{"compound": "Pb3SnGe4Te8", "space_group": "#160", "method": "r²SCAN+rVV10", "shear elastic modulus [GPa]": 22, "Young's modulus E [GPa]": 55}
{"compound": "palladium oxide PdO2", "space_group": "#227", "method": "r2SCAN", "shear elastic modulus [GPa]": 47, "Young's modulus E [GPa]": 120}
{"compound": "Ca3YCoHf5Ti5SnO28", "space_group": "P1", "method": "r²SCAN+rVV10", "shear elastic modulus [GPa]": 96, "Young's modulus E [GPa]": 245}
{"compound": "MgHf2CoNi2Sb3", "space_group": "#119", "method": "r2SCAN", "shear elastic modulus [GPa]": 78, "Young's modulus E [GPa]": 193}